Simulation summary

When MgRuPdSn (F-43m) is calculated with r2SCAN meta-GGA, the DOS at the Fermi level is 0.41 per eV per atom. We ran r2SCAN meta-GGA on MoGeAs (C2/m) and found that its As 4s PDOS per atom integrated over occupied states is 1.6, its barycentre of the filled part of the As 4s band referenced to the Fermi energy is -11.19 eV, its As 4p PDOS per atom integrated over occupied states is 3.3 and its barycentre of the filled part of the As 4p band referenced to the Fermi energy is -3.67 eV. We ran r2SCAN meta-GGA on ZrTi<sub>3</sub>In<sub>3</sub> (P6<sub>3</sub>/m) and found that its magnetic moment per atom is 0.05 μ_B/atom. We ran r2SCAN meta-GGA on Tm3Os (Pnma) and found that its interband imaginary permittivity ε″ at 0.5 eV is 72, its interband imaginary permittivity ε″ at 0.75 eV is 50, its interband imaginary permittivity ε″ at 1 eV is 36, its interband imaginary permittivity ε″ at 1.25 eV is 25, its interband imaginary permittivity ε″ at 1.5 eV is 18 and its interband imaginary permittivity ε″ at 2 eV is 20. We ran r²SCAN+rVV10 on Ba<sub>2</sub>TeBr<sub>2</sub> (P-3m1) and found that its Ba 5p PDOS per atom integrated over occupied states is 6.0, its band center ε_5p − E<sub>VBM</sub> of occupied Ba states is -12.23 eV, its Te 5s PDOS per atom integrated over occupied states is 1.9, its band center ε_5s − E<sub>VBM</sub> of occupied Te states is -8.76 eV, its Te 5p PDOS per atom integrated over occupied states is 5.4 and its band center ε_5p − E<sub>VBM</sub> of occupied Te states is -0.32 eV. We ran r2SCAN meta-GGA on Ti<sub>3</sub>CoPt (P2<sub>1</sub>/m) and found that its ΔH<sub>f</sub> is -0.53 eV atom⁻¹. When SrLaIr2Ge4 (Amm2) is calculated with r2SCAN meta-GGA, the La 5d PDOS per atom integrated over occupied states is 2.1, the barycentre of the filled part of the La 5d band referenced to the Fermi energy is -2.60 eV, the La 4f PDOS per atom integrated over occupied states is 0.2, the barycentre of the filled part of the La 4f band referenced to the Fermi energy is -1.78 eV, the Ir 5d PDOS per atom integrated over occupied states is 8.1 and the barycentre of the filled part of the Ir 5d band referenced to the Fermi energy is -2.89 eV. We ran r2SCAN meta-GGA on La2SiO4(CO3) (P-1) and found that its elastic constant C<sub>24</sub> is 1.7 GPa, its elastic constant C<sub>25</sub> is -4.1 GPa, its elastic constant C<sub>26</sub> is 9.9 GPa, its elastic constant C<sub>34</sub> is 18.7 GPa, its elastic constant C<sub>35</sub> is -1.6 GPa and its elastic constant C<sub>36</sub> is 1.4 GPa.